Relaxed structures from a DFT study of the ligand transfer F* + SiCl3(CH3) → Cl* + SiFCl2(CH3), which hands Cl to a top Hf atom (originally bonded to 6 F) on HfF4(100)

They can include metastable forms and reference structures, such as a clean host or a free molecule. Learned potentials proposed many of the starting structures, and made any amorphous part.

A slab (CCl3F128H3Hf32Si), relaxed in r2SCAN+rVV10 with the first 54 atoms held:
168
Lattice="12.5099 0 0 -3.1301 12.1119 0 0 0 30" pbc="T T F"
F 6.862 3.337 6
F -0.847 4.198 6.009
F -0.958 9.393 6
F 3.844 10.254 6.009
F 12.185 1.041 6.611
F 3.534 3.062 6.595
F 4.365 7.097 6.611
F 8.224 9.118 6.595
F 9.27 5.714 6.898
F 1.45 11.769 6.898
F 7.005 0.626 7.086
F -0.815 6.682 7.086
F 9.272 3.13 7.294
F 1.452 9.186 7.294
Hf 7.364 2.529 7.61
Hf 10.753 4.718 7.566
Hf -0.456 8.585 7.61
Hf 2.933 10.774 7.566
F 1.586 2.205 8.095
F 6.276 8.261 8.095
F 4.196 5.037 8.199
F 8.885 11.093 8.199
F 5.468 2.561 8.308
F 10.158 8.617 8.308
F 11.482 2.902 8.389
F 3.661 8.958 8.389
Hf -0.117 1.059 8.47
Hf 3.429 3.119 8.461
Hf 4.573 7.115 8.47
Hf 8.118 9.175 8.461
F 7.421 4.031 8.985
F -0.319 5.206 9.028
F -0.399 10.087 8.985
F 4.371 11.262 9.028
F 1.973 4.347 9.243
F 6.662 10.404 9.243
F 10.512 0.708 9.254
F 3.602 1.217 9.28
F 8.157 1.512 9.276
F 6.129 6.044 9.302
F 2.691 6.764 9.254
F 8.292 7.274 9.28
F 0.337 7.568 9.277
F -1.691 12.1 9.302
F 9.638 5.04 9.384
F 1.818 11.096 9.384
F 0.243 1.979 10.409
F 4.248 3.604 10.396
Hf 7.881 5.522 10.368
Hf 1.084 5.927 10.354
F 4.932 8.034 10.409
F 8.938 9.661 10.396
Hf 0.06 11.578 10.368
Hf 5.774 11.983 10.354
F 7.163 0.309 11.429
F 6.288 4.599 11.411
F 2.779 5.4 11.415
F -0.67 6.362 11.4
F -1.537 10.66 11.412
F 7.468 11.457 11.413
F 4.666 0.399 11.499
F 2.29 0.927 11.515
F 9.436 1.511 11.522
F 8.67 3.911 11.461
F 0.608 4.204 11.451
F 9.353 6.439 11.507
F 6.979 6.979 11.522
F 1.619 7.563 11.523
F 0.835 9.969 11.462
F 5.301 10.258 11.452
F 0.003 0.391 12.343
Hf 0.917 2.275 12.333
Hf 4.387 4.43 12.312
F 4.691 6.45 12.343
Hf 5.603 8.327 12.334
Hf 9.072 10.485 12.311
F 2.787 3.086 12.366
F 7.47 9.141 12.371
F 5.17 2.576 12.74
F 11.424 2.566 12.723
F 3.603 8.631 12.705
F 9.857 8.627 12.727
Hf 5.951 0.714 13.12
F 7.553 2.061 13.127
Hf 9.431 2.866 13.13
F 10.349 4.752 13.091
Hf 10.66 6.767 13.104
F -0.267 8.127 13.075
Hf 1.611 8.927 13.127
F 2.504 10.811 13.054
F 0.902 3.619 13.93
F 5.701 4.779 13.918
F -0.189 5.792 13.917
F 5.57 9.674 13.933
F -2.127 10.815 13.918
F 4.012 0.51 13.983
F 9.716 0.965 14.025
F 1.616 1.222 14.021
F 8.095 4.214 13.976
F 3.179 4.918 13.974
F 8.721 6.602 13.994
F 1.924 7.058 14.045
F 6.292 7.28 14.043
F 0.259 10.226 14.032
F 7.857 10.974 13.97
F 4.435 11.82 13.978
F -1.713 7.495 15.029
F 2.377 9.285 15.041
F 6.05 1.444 15.052
F 10.158 3.175 15.06
Hf 1.437 5.272 15.081
Hf 7.177 5.695 15.082
Hf 6.103 11.317 15.079
Hf -0.677 11.742 15.085
F 2.305 3.666 16.048
F 7.033 9.711 16.002
F 0.677 0.007 16.119
F 6.775 3.881 16.121
F -0.188 4.421 16.13
F 8.302 0.77 16.157
F 8.925 5.203 16.178
F 5.407 5.957 16.189
F 0.504 6.82 16.175
F -1.118 9.986 16.193
F 4.542 10.433 16.219
F 1.061 11.269 16.2
F 2.836 1.179 16.399
F 2.799 6.064 16.447
F 7.517 7.199 16.43
F 7.447 12.102 16.466
Hf 6.87 2.008 16.984
Hf 10.461 4.106 16.989
Hf -0.946 8.063 16.969
F 9.549 8.441 17.035
Hf 2.618 10.172 16.985
F 4.875 2.475 17.138
F 11.506 2.273 17.16
F 3.486 8.281 17.203
F 0.925 8.981 17.249
F 6.174 0.072 17.307
F 8.78 2.902 17.283
F 10.89 6.119 17.346
Hf 12.024 0.431 17.836
Hf 4.267 6.509 17.832
Hf 7.644 8.833 17.835
Hf 2.855 2.671 17.867
F 3.829 4.518 18.14
F 5.782 7.863 18.075
F 9.005 10.555 18.1
F 1.297 1.162 18.366
F 1.385 3.719 18.496
F 6.57 10.26 18.536
F -1.001 8.244 18.835
F 6.882 2.079 18.866
F 10.531 4.044 18.862
Cl 6.535 5.235 18.925
F 2.668 10.142 18.859
F 8.229 7.955 19.398
F 11.169 0.695 19.479
F 3.599 2.006 19.472
F 3.604 6.748 19.575
H 5.345 2.938 20.983
Si 6.509 5.07 21.051
H 4.214 4.292 21.205
C 5.188 3.89 21.492
Cl 8.372 4.433 21.474
Cl 6.192 6.931 21.761
H 5.195 3.728 22.571

A slab (CCl3F128H3Hf32Si), relaxed in r2SCAN+rVV10 with the first 54 atoms held:
168
Lattice="12.5099 0 0 -3.1301 12.1119 0 0 0 30" pbc="T T F"
F 6.862 3.337 6
F -0.847 4.198 6.009
F -0.958 9.393 6
F 3.844 10.254 6.009
F 12.185 1.041 6.611
F 3.534 3.062 6.595
F 4.365 7.097 6.611
F 8.224 9.118 6.595
F 9.27 5.714 6.898
F 1.45 11.769 6.898
F 7.005 0.626 7.086
F -0.815 6.682 7.086
F 9.272 3.13 7.294
F 1.452 9.186 7.294
Hf 7.364 2.529 7.61
Hf 10.753 4.718 7.566
Hf -0.456 8.585 7.61
Hf 2.933 10.774 7.566
F 1.586 2.205 8.095
F 6.276 8.261 8.095
F 4.196 5.037 8.199
F 8.885 11.093 8.199
F 5.468 2.561 8.308
F 10.158 8.617 8.308
F 11.482 2.902 8.389
F 3.661 8.958 8.389
Hf -0.117 1.059 8.47
Hf 3.429 3.119 8.461
Hf 4.573 7.115 8.47
Hf 8.118 9.175 8.461
F 7.421 4.031 8.985
F -0.319 5.206 9.028
F -0.399 10.087 8.985
F 4.371 11.262 9.028
F 1.973 4.347 9.243
F 6.662 10.404 9.243
F 10.512 0.708 9.254
F 3.602 1.217 9.28
F 8.157 1.512 9.276
F 6.129 6.044 9.302
F 2.691 6.764 9.254
F 8.292 7.274 9.28
F 0.337 7.568 9.277
F -1.691 12.1 9.302
F 9.638 5.04 9.384
F 1.818 11.096 9.384
F 0.243 1.979 10.409
F 4.248 3.604 10.396
Hf 7.881 5.522 10.368
Hf 1.084 5.927 10.354
F 4.932 8.034 10.409
F 8.938 9.661 10.396
Hf 0.06 11.578 10.368
Hf 5.774 11.983 10.354
F 7.162 0.307 11.427
F 6.287 4.6 11.41
F 2.78 5.401 11.415
F -0.67 6.363 11.401
F -1.536 10.659 11.413
F 7.468 11.457 11.413
F 4.666 0.398 11.5
F 2.29 0.926 11.516
F 9.437 1.511 11.523
F 8.667 3.913 11.466
F 0.608 4.204 11.451
F 9.353 6.441 11.505
F 6.979 6.98 11.522
F 1.618 7.563 11.522
F 0.837 9.969 11.461
F 5.302 10.257 11.452
F 0.003 0.391 12.343
Hf 0.916 2.275 12.332
Hf 4.387 4.431 12.312
F 4.692 6.45 12.346
Hf 5.603 8.327 12.334
Hf 9.071 10.485 12.311
F 2.786 3.087 12.365
F 7.47 9.141 12.373
F 5.169 2.576 12.738
F 11.424 2.567 12.721
F 3.602 8.631 12.706
F 9.856 8.627 12.73
Hf 5.953 0.715 13.119
F 7.554 2.061 13.118
Hf 9.432 2.865 13.133
F 10.345 4.752 13.09
Hf 10.659 6.767 13.103
F -0.267 8.127 13.079
Hf 1.61 8.928 13.126
F 2.505 10.812 13.057
F 0.902 3.619 13.929
F 5.705 4.776 13.919
F -0.192 5.79 13.917
F 5.569 9.674 13.933
F -2.129 10.817 13.918
F 4.016 0.515 13.986
F 9.715 0.968 14.03
F 1.616 1.223 14.02
F 8.096 4.2 13.995
F 3.18 4.916 13.974
F 8.717 6.595 13.991
F 1.924 7.056 14.039
F 6.294 7.28 14.045
F 0.258 10.233 14.023
F 7.855 10.975 13.971
F 4.436 11.822 13.977
F 6.056 1.454 15.049
F -1.718 7.49 15.028
F 2.367 9.283 15.043
F 10.173 3.178 15.059
Hf 1.436 5.273 15.079
Hf 7.177 5.694 15.085
Hf 6.101 11.316 15.081
Hf -0.676 11.743 15.082
F 2.305 3.667 16.046
F 7.029 9.709 16.004
F 0.678 0.006 16.119
F 6.769 3.896 16.148
F -0.182 4.425 16.136
F 8.3 0.763 16.162
F 8.93 5.206 16.18
F 5.401 5.962 16.185
F 0.504 6.827 16.169
F -1.116 9.985 16.185
F 4.537 10.432 16.215
F 1.059 11.268 16.2
F 2.836 1.179 16.399
F 2.797 6.068 16.441
F 7.514 7.193 16.437
F 7.448 12.101 16.468
Hf 6.871 2.009 16.985
Hf 10.463 4.108 16.99
Hf -0.95 8.065 16.966
F 9.543 8.445 17.019
Hf 2.615 10.172 16.987
F 4.874 2.47 17.142
F 11.508 2.275 17.168
F 3.487 8.284 17.193
F 6.171 0.072 17.307
F 8.784 2.899 17.268
F 10.896 6.122 17.35
F 0.921 8.983 17.26
Hf 12.027 0.429 17.835
Hf 4.263 6.512 17.826
Hf 7.645 8.832 17.835
Hf 2.854 2.672 17.866
F 3.823 4.521 18.128
F 5.777 7.868 18.075
F 9.006 10.553 18.099
F 1.302 1.158 18.367
F 1.379 3.718 18.493
F 6.575 10.258 18.547
F -1.027 8.267 18.829
F 6.889 2.085 18.864
F 10.511 4.047 18.863
F 2.681 10.137 18.86
Cl 6.485 5.254 18.992
F 8.238 7.94 19.387
F 11.182 0.687 19.484
F 3.595 2.029 19.481
F 3.569 6.75 19.559
H 5.022 3.193 21.128
Si 6.304 5.259 21.119
H 3.963 4.622 21.151
C 4.885 4.192 21.544
Cl 8.089 4.552 21.73
Cl 6.06 7.184 21.672
H 4.803 4.121 22.631

A slab (CCl3F128H3Hf32Si), relaxed in r2SCAN+rVV10 with the first 54 atoms held:
168
Lattice="12.5099 0 0 -3.1301 12.1119 0 0 0 30" pbc="T T F"
F 6.862 3.337 6
F -0.847 4.198 6.009
F -0.958 9.393 6
F 3.844 10.254 6.009
F 12.185 1.041 6.611
F 3.534 3.062 6.595
F 4.365 7.097 6.611
F 8.224 9.118 6.595
F 9.27 5.714 6.898
F 1.45 11.769 6.898
F 7.005 0.626 7.086
F -0.815 6.682 7.086
F 9.272 3.13 7.294
F 1.452 9.186 7.294
Hf 7.364 2.529 7.61
Hf 10.753 4.718 7.566
Hf -0.456 8.585 7.61
Hf 2.933 10.774 7.566
F 1.586 2.205 8.095
F 6.276 8.261 8.095
F 4.196 5.037 8.199
F 8.885 11.093 8.199
F 5.468 2.561 8.308
F 10.158 8.617 8.308
F 11.482 2.902 8.389
F 3.661 8.958 8.389
Hf -0.117 1.059 8.47
Hf 3.429 3.119 8.461
Hf 4.573 7.115 8.47
Hf 8.118 9.175 8.461
F 7.421 4.031 8.985
F -0.319 5.206 9.028
F -0.399 10.087 8.985
F 4.371 11.262 9.028
F 1.973 4.347 9.243
F 6.662 10.404 9.243
F 10.512 0.708 9.254
F 3.602 1.217 9.28
F 8.157 1.512 9.276
F 6.129 6.044 9.302
F 2.691 6.764 9.254
F 8.292 7.274 9.28
F 0.337 7.568 9.277
F -1.691 12.1 9.302
F 9.638 5.04 9.384
F 1.818 11.096 9.384
F 0.243 1.979 10.409
F 4.248 3.604 10.396
Hf 7.881 5.522 10.368
Hf 1.084 5.927 10.354
F 4.932 8.034 10.409
F 8.938 9.661 10.396
Hf 0.06 11.578 10.368
Hf 5.774 11.983 10.354
F 7.153 0.31 11.405
F 6.285 4.601 11.411
F 2.779 5.4 11.414
F -0.666 6.368 11.406
F -1.535 10.656 11.412
F 7.469 11.455 11.415
F 4.662 0.392 11.502
F 2.288 0.924 11.52
F 9.438 1.509 11.523
F 8.662 3.917 11.47
F 0.61 4.204 11.455
F 9.354 6.449 11.5
F 6.979 6.98 11.52
F 1.616 7.564 11.522
F 0.842 9.969 11.462
F 5.3 10.26 11.455
F 0.001 0.392 12.344
Hf 0.915 2.273 12.334
Hf 4.385 4.428 12.311
F 4.692 6.447 12.344
Hf 5.605 8.327 12.334
Hf 9.075 10.484 12.311
F 2.783 3.085 12.368
F 7.473 9.14 12.368
F 5.168 2.573 12.73
F 11.425 2.576 12.71
F 3.604 8.63 12.709
F 9.857 8.628 12.736
Hf 5.963 0.713 13.107
F 7.555 2.068 13.094
Hf 9.433 2.868 13.134
F 10.333 4.755 13.077
Hf 10.652 6.767 13.108
F -0.267 8.125 13.102
Hf 1.612 8.926 13.128
F 2.516 10.812 13.07
F 0.899 3.608 13.942
F 5.702 4.761 13.92
F -0.203 5.775 13.914
F 5.586 9.665 13.94
F -2.12 10.822 13.918
F 4.483 11.834 13.919
F 4.02 0.53 13.99
F 9.74 0.987 14.033
F 1.604 1.219 14.034
F 8.092 4.179 14.03
F 3.178 4.917 13.973
F 8.701 6.578 13.982
F 1.922 7.045 14.032
F 6.288 7.273 14.036
F 0.269 10.25 14.006
F 7.866 10.968 13.974
F 6.082 1.44 15.032
F -1.743 7.474 15.035
F 2.362 9.268 15.044
F 10.197 3.208 15.052
Hf 1.427 5.27 15.075
Hf 7.155 5.689 15.088
Hf 6.115 11.322 15.073
Hf -0.662 11.747 15.083
F 8.307 0.775 16.144
F 2.337 3.687 16.055
F 0.481 6.831 16.141
F 7.015 9.741 16.061
F 6.758 3.925 16.189
F -0.171 4.435 16.16
F 8.917 5.231 16.2
F 5.379 5.992 16.171
F -1.069 9.967 16.16
F 4.518 10.492 16.157
F 1.078 11.276 16.202
F -2.434 12.053 16.166
F 10.581 0.029 16.449
F 2.815 1.178 16.41
F 7.496 7.225 16.409
F 2.753 6.085 16.46
Hf 6.879 2.014 16.972
F 4.87 2.461 17.047
Hf 10.462 4.125 16.987
Hf -0.95 8.073 16.972
F 9.543 8.493 17.017
Hf 2.638 10.174 16.981
F 11.515 2.287 17.147
F 3.7 8.342 17.105
F 8.798 2.9 17.245
F 6.184 0.081 17.342
F 0.975 8.949 17.253
F 10.889 6.141 17.378
Hf 12.018 0.449 17.827
Hf 4.193 6.522 17.834
Hf 2.927 2.682 17.872
Hf 7.618 8.737 17.873
F 8.79 10.566 18.145
F 4.056 4.526 18.173
F 1.26 1.26 18.361
F 5.952 7.341 18.352
F 1.543 3.831 18.517
F 6.295 9.93 18.555
F 6.846 2.213 18.832
F -1.036 8.383 18.815
F 2.745 10.082 18.844
F 10.534 4.026 18.856
F 11.112 0.733 19.442
F 3.661 1.872 19.397
F 3.302 6.881 19.433
F 8.367 7.971 19.414
H 0.091 2.854 20.325
Cl 0.259 6.183 20.523
C -0.059 3.115 21.372
H 11.382 3.255 21.54
Cl 2.87 4.372 21.519
Si 0.856 4.661 21.746
H 0.298 2.301 22.003
Cl 0.531 5.247 23.67

A slab (CCl3F128H3Hf32Si), relaxed in r2SCAN+rVV10 with the first 54 atoms held:
168
Lattice="12.5099 0 0 -3.1301 12.1119 0 0 0 30" pbc="T T F"
F 6.862 3.337 6
F -0.847 4.198 6.009
F -0.958 9.393 6
F 3.844 10.254 6.009
F 12.185 1.041 6.611
F 3.534 3.062 6.595
F 4.365 7.097 6.611
F 8.224 9.118 6.595
F 9.27 5.714 6.898
F 1.45 11.769 6.898
F 7.005 0.626 7.086
F -0.815 6.682 7.086
F 9.272 3.13 7.294
F 1.452 9.186 7.294
Hf 7.364 2.529 7.61
Hf 10.753 4.718 7.566
Hf -0.456 8.585 7.61
Hf 2.933 10.774 7.566
F 1.586 2.205 8.095
F 6.276 8.261 8.095
F 4.196 5.037 8.199
F 8.885 11.093 8.199
F 5.468 2.561 8.308
F 10.158 8.617 8.308
F 11.482 2.902 8.389
F 3.661 8.958 8.389
Hf -0.117 1.059 8.47
Hf 3.429 3.119 8.461
Hf 4.573 7.115 8.47
Hf 8.118 9.175 8.461
F 7.421 4.031 8.985
F -0.319 5.206 9.028
F -0.399 10.087 8.985
F 4.371 11.262 9.028
F 1.973 4.347 9.243
F 6.662 10.404 9.243
F 10.512 0.708 9.254
F 3.602 1.217 9.28
F 8.157 1.512 9.276
F 6.129 6.044 9.302
F 2.691 6.764 9.254
F 8.292 7.274 9.28
F 0.337 7.568 9.277
F -1.691 12.1 9.302
F 9.638 5.04 9.384
F 1.818 11.096 9.384
F 0.243 1.979 10.409
F 4.248 3.604 10.396
Hf 7.881 5.522 10.368
Hf 1.084 5.927 10.354
F 4.932 8.034 10.409
F 8.938 9.661 10.396
Hf 0.06 11.578 10.368
Hf 5.774 11.983 10.354
F 7.149 0.308 11.399
F 6.282 4.603 11.413
F 2.777 5.4 11.415
F -0.658 6.365 11.424
F 5.298 10.259 11.449
F -1.531 10.655 11.413
F 7.47 11.455 11.415
F 4.662 0.384 11.507
F 2.289 0.923 11.523
F 9.438 1.507 11.523
F 8.656 3.914 11.461
F 0.611 4.202 11.453
F 9.356 6.457 11.498
F 6.979 6.981 11.517
F 1.616 7.567 11.52
F 0.85 9.968 11.46
F 0.003 0.393 12.344
Hf 0.913 2.271 12.335
Hf 4.382 4.428 12.311
F 4.691 6.446 12.344
Hf 5.606 8.33 12.333
Hf 9.078 10.486 12.312
F 2.78 3.084 12.372
F 7.477 9.14 12.364
F 5.166 2.57 12.729
F 11.423 2.576 12.705
F 3.604 8.624 12.718
F 9.86 8.632 12.741
Hf 5.971 0.712 13.103
F 7.553 2.075 13.075
Hf 9.432 2.873 13.127
F 10.327 4.756 13.051
Hf 10.642 6.769 13.117
F -0.266 8.117 13.121
Hf 1.61 8.923 13.127
F 2.529 10.809 13.09
F 0.88 3.617 13.936
F 5.692 4.758 13.92
F 5.592 9.677 13.925
F -2.121 10.831 13.927
F 4.506 11.852 13.909
F 4.033 0.542 13.996
F 9.748 1.006 14.042
F 1.6 1.22 14.048
F 8.081 4.177 14.027
F 3.169 4.912 13.976
F -0.247 5.766 13.965
F 8.702 6.57 13.983
F 1.903 7.022 14.022
F 6.299 7.276 14.023
F 0.273 10.264 13.981
F 7.869 10.974 13.969
F 6.112 1.437 15.028
F 10.191 3.236 15.041
F -1.76 7.493 15.05
Hf 1.413 5.265 15.077
Hf 7.142 5.685 15.084
F 2.339 9.232 15.052
Hf 6.13 11.332 15.075
Hf -0.643 11.748 15.088
F 2.322 3.651 16.014
F 6.989 9.721 16.041
F 5.354 6.049 16.128
F -1.033 9.94 16.145
F 4.505 10.489 16.117
F 8.332 0.768 16.174
F 6.72 3.933 16.191
F -0.156 4.4 16.213
F 8.897 5.228 16.202
F 0.485 6.836 16.151
F 1.108 11.251 16.185
F -2.392 11.992 16.224
F 10.631 0.006 16.433
F 2.841 1.144 16.422
F 7.509 7.23 16.392
F 2.75 6.034 16.479
Hf 6.876 2.007 16.969
F 4.865 2.411 17.016
Hf 10.441 4.118 16.99
Hf -0.951 8.069 16.981
Hf 2.656 10.153 16.978
F 3.721 8.316 17.082
F 9.552 8.513 17.084
F 11.327 2.235 17.166
F 6.198 0.066 17.342
F 8.749 2.928 17.257
F 0.984 8.949 17.302
F 10.882 6.14 17.355
Hf 12.069 0.455 17.84
Hf 2.955 2.764 17.827
Hf 4.201 6.499 17.837
Hf 7.553 8.726 17.854
F 1.096 1.776 18.068
F 4.288 4.509 18.104
F 8.55 10.556 18.118
F 5.985 7.218 18.358
F 6.097 9.78 18.501
F 1.861 4.138 18.59
F 6.8 2.204 18.832
F 2.834 10.067 18.841
F 10.507 4.07 18.863
F -1.009 8.307 18.85
F -1.911 11.616 19.073
F 3.541 1.783 19.331
F 8.305 8.03 19.442
F 11.225 0.717 19.501
Cl 3.1 6.892 19.826
Cl 0.427 10.825 20.58
Si -1.508 11.355 20.67
H 10.009 9.14 20.76
H 8.84 10.404 21.208
C 9.876 10.075 21.305
Cl 1.369 1.037 21.555
H -2.426 9.9 22.362

A slab (CCl3F128H3Hf32Si), relaxed in r2SCAN+rVV10 with the first 54 atoms held:
168
Lattice="12.5099 0 0 -3.1301 12.1119 0 0 0 30" pbc="T T F"
F 6.862 3.337 6
F -0.847 4.198 6.009
F -0.958 9.393 6
F 3.844 10.254 6.009
F 12.185 1.041 6.611
F 3.534 3.062 6.595
F 4.365 7.097 6.611
F 8.224 9.118 6.595
F 9.27 5.714 6.898
F 1.45 11.769 6.898
F 7.005 0.626 7.086
F -0.815 6.682 7.086
F 9.272 3.13 7.294
F 1.452 9.186 7.294
Hf 7.364 2.529 7.61
Hf 10.753 4.718 7.566
Hf -0.456 8.585 7.61
Hf 2.933 10.774 7.566
F 1.586 2.205 8.095
F 6.276 8.261 8.095
F 4.196 5.037 8.199
F 8.885 11.093 8.199
F 5.468 2.561 8.308
F 10.158 8.617 8.308
F 11.482 2.902 8.389
F 3.661 8.958 8.389
Hf -0.117 1.059 8.47
Hf 3.429 3.119 8.461
Hf 4.573 7.115 8.47
Hf 8.118 9.175 8.461
F 7.421 4.031 8.985
F -0.319 5.206 9.028
F -0.399 10.087 8.985
F 4.371 11.262 9.028
F 1.973 4.347 9.243
F 6.662 10.404 9.243
F 10.512 0.708 9.254
F 3.602 1.217 9.28
F 8.157 1.512 9.276
F 6.129 6.044 9.302
F 2.691 6.764 9.254
F 8.292 7.274 9.28
F 0.337 7.568 9.277
F -1.691 12.1 9.302
F 9.638 5.04 9.384
F 1.818 11.096 9.384
F 0.243 1.979 10.409
F 4.248 3.604 10.396
Hf 7.881 5.522 10.368
Hf 1.084 5.927 10.354
F 4.932 8.034 10.409
F 8.938 9.661 10.396
Hf 0.06 11.578 10.368
Hf 5.774 11.983 10.354
F 7.159 0.312 11.418
F 0.61 4.204 11.449
F 6.289 4.601 11.417
F 2.782 5.4 11.414
F -0.67 6.362 11.406
F -1.536 10.656 11.411
F 7.467 11.456 11.415
F 4.664 0.402 11.497
F 2.288 0.923 11.518
F 9.436 1.511 11.521
F 8.668 3.913 11.462
F 9.35 6.44 11.512
F 6.979 6.979 11.523
F 1.617 7.562 11.522
F 0.837 9.968 11.457
F 5.3 10.258 11.452
F 0.001 0.39 12.344
Hf 0.916 2.273 12.333
Hf 4.388 4.43 12.314
F 4.694 6.448 12.349
Hf 5.604 8.326 12.335
Hf 9.074 10.484 12.309
F 2.788 3.084 12.364
F 7.471 9.14 12.371
F 5.172 2.578 12.741
F 11.423 2.57 12.716
F 3.602 8.63 12.7
F 9.855 8.626 12.734
F 2.508 10.813 13.048
Hf 5.954 0.714 13.111
F 7.555 2.064 13.115
Hf 9.43 2.869 13.128
F 10.345 4.754 13.091
Hf 10.659 6.768 13.11
F -0.268 8.129 13.081
Hf 1.611 8.928 13.121
F 0.899 3.621 13.924
F 5.695 4.777 13.937
F -0.193 5.794 13.923
F 5.572 9.67 13.932
F -2.124 10.813 13.916
F 4.453 11.824 13.948
F 4.014 0.517 13.983
F 9.73 0.971 14.021
F 1.611 1.22 14.024
F 8.089 4.207 13.994
F 3.178 4.915 13.969
F 8.721 6.597 14.007
F 1.923 7.058 14.042
F 0.262 10.236 14.018
F 7.861 10.969 13.972
F 6.292 7.275 14.052
F 6.067 1.434 15.041
F -1.711 7.493 15.04
F 2.367 9.294 15.028
F 10.162 3.183 15.053
Hf 1.44 5.269 15.079
Hf 7.172 5.693 15.098
Hf 6.106 11.323 15.066
Hf -0.671 11.739 15.083
F 2.296 3.656 16.037
F 7.019 9.702 16.003
F 8.311 0.782 16.142
F -0.183 4.425 16.126
F -2.453 12.085 16.124
F 6.778 3.895 16.162
F 8.924 5.203 16.194
F 5.418 5.959 16.242
F 0.516 6.818 16.182
F -1.094 9.972 16.188
F 4.544 10.461 16.196
F 1.077 11.274 16.2
F 2.819 1.167 16.401
F 2.814 6.048 16.434
F 7.522 7.202 16.442
F 7.441 12.082 16.468
Hf 6.873 2.008 16.979
Hf 10.473 4.099 16.98
Hf -0.933 8.057 16.978
Hf 2.634 10.165 16.974
F 11.517 2.255 17.093
F 4.87 2.441 17.075
F 3.545 8.285 17.077
F 9.557 8.446 17.058
F 6.195 0.071 17.337
F 8.803 2.897 17.297
F 0.945 8.978 17.264
F 10.893 6.116 17.355
Hf 12.024 0.438 17.825
Hf 4.229 6.521 17.849
Hf 7.636 8.834 17.822
Hf 2.885 2.674 17.859
F 3.92 4.499 18.086
F 5.766 7.852 18.089
F 8.98 10.556 18.116
F 1.276 1.198 18.356
F 1.459 3.761 18.516
F 6.55 10.233 18.56
F 6.829 2.211 18.845
F 10.663 3.989 18.843
F -1.001 8.254 18.843
F 2.754 10.095 18.842
F 5.856 5.647 19.177
F 3.611 1.921 19.426
F 8.163 7.888 19.38
F 11.142 0.717 19.453
Cl 2.975 6.899 19.772
Cl 8.244 4.704 20.494
Si 6.356 5.347 20.737
H 6.838 7.661 21.292
Cl 5.142 3.873 21.366
C 6.192 6.885 21.702
H 5.157 7.229 21.704
H 6.493 6.687 22.732
